Calculated properties

Cd2ZnSTe2 (No. 119) was studied in optB88-vdW, where its E_f equals -0.54 eV atom⁻¹.